Calculated properties

At the DD-r2SCANH with spin-orbit coupling level, willemite (Zn2SiO4) shows a difference between the lowest direct and fundamental band gaps (E_dir − Eg) in DD-r2SCANH of 0.00 eV.
According to DD-r2SCANH with spin-orbit coupling, defect chalcopyrite CdAl2Se4 has a difference between the lowest direct and fundamental band gaps (E_dir − Eg) in DD-r2SCANH of 0.00 eV.
According to DD-r2SCANH with spin-orbit coupling, LiScHfO4 [I-4m2] has a difference between the lowest direct and fundamental band gaps (E_dir − Eg) in DD-r2SCANH of 0.56 eV.
At the DD-r2SCANH with spin-orbit coupling level, fergusonite YNbO4 shows a difference between the lowest direct and fundamental band gaps (E_dir − Eg) in DD-r2SCANH of 0.16 eV.
According to DD-r2SCANH with spin-orbit coupling, Ra2BaTeO6 [Fm-3m, no. 225] has a difference between the lowest direct and fundamental band gaps (E_dir − Eg) in DD-r2SCANH of 0.00 eV.
At the DD-r2SCANH with spin-orbit coupling level, NaRhO2 [Fd-3m] shows a difference between the lowest direct and fundamental band gaps (E_dir − Eg) in DD-r2SCANH of 0.04 eV.
According to DD-r2SCANH with spin-orbit coupling, Te2S7 [C2, no. 5] has a difference between the lowest direct and fundamental band gaps (E_dir − Eg) in DD-r2SCANH of 0.26 eV.
According to DD-r2SCANH with spin-orbit coupling, Mg2In2Se5 [C2, no. 5] has a difference between the lowest direct and fundamental band gaps (E_dir − Eg) in DD-r2SCANH of 0.00 eV.